DFT results

Calculations on BaSrMg2 (Cm) with PET-MAD-S 1.6 (machine-learned potential) (remark: without LO-TO splitting) yield an ω_max(Γ) of 192 cm⁻¹.